formula  space group  system  method  remark  weakest principal silicon-29 hyperfine coupling [MHz]  ²⁹Si principal hyperfine coupling constant (intermediate in magnitude) [MHz]  ²⁹Si principal hyperfine coupling constant of largest magnitude [MHz]
4H-silicon carbide  -  Hg(Si) defect, 4H polytype, charge 0, spin 1, on the hexagonal site of Si, about Cs symmetry, nucleus: Si with 4 C at 1.86 to 1.89 Å, 3.8 Å from the atom with the most spin, mean of 2 alike  hybrid DFT (HSE06)  rough, as it's sensitive to the k-mesh; the isotropic part lacks core polarization  11.0  12.8  13.2
hafnium silicate (HfSiO4)  I41/amd  (Ti(Hf) + B(Si)) complex, charge 0, spin 1/2, about Cs symmetry, nucleus: Si with 4 O at 1.61 to 1.63 Å, 3.87 Å from the atom with the most spin  hybrid DFT (HSE06)  a lower, rearranged state exists; the isotropic part lacks core polarization  0.96  1.60  1.75
diamond cubic silicon  Fd-3m  (Sb(Si) + S(Si)) complex, charge 0, spin 1/2, about C3v symmetry, nucleus: Si with 4 Si at 2.35 to 2.37 Å, 3.75 Å from the atom with the most spin, mean of 6 alike  hybrid DFT (HSE06)  the cell is far too small for this state; the isotropic part lacks core polarization  -14.8  -15.9  -17.6
alpha-aluminum oxide  -  (Si(Al) + Cl(O)) complex, charge +1, spin 1/2, about C1 symmetry, nucleus: Si with 3 O at 1.68 to 1.73 Å and 1 Cl at 2.38 Å, part of the defect and with the most spin  hybrid DFT (HSE06)  this charge is never the stable one; the isotropic part lacks core polarization  -2219  -2220  -2373
alpha-quartz SiO2  P3221  F on O's site next to Hf on Si's site, charge 0, spin 1/2, about C1 symmetry, nucleus: Si with 3 O at 1.61 to 1.62 Å, with the most spin  hybrid DFT (HSE06)  this charge is never the stable one; the isotropic part lacks core polarization  -688  -691  -816
β-silicon nitride  -  substitutional vanadium on the silicon site, charge -1, spin 1, about Cs symmetry, nucleus: Si with 4 N at 1.68 to 1.75 Å, 2.95 Å from the atom with the most spin  hybrid DFT (HSE06)  the isotropic part lacks core polarization  -11.2  -11.7  -13.8
cubic Y2O3  Ia-3  Si on Y's site next to Si on Y's site, charge +1, spin 1/2, on the Y site with 6 O at a mean 2.28 Å and the Y site with 6 O at a mean 2.28 Å, about C1 symmetry, nucleus: Si with 4 O at 1.66 to 1.69 Å, part of the defect, 3.78 Å from the atom with the most spin  hybrid DFT (HSE06)  this charge is never the stable one; the isotropic part lacks core polarization  -22.4  -22.5  -24.7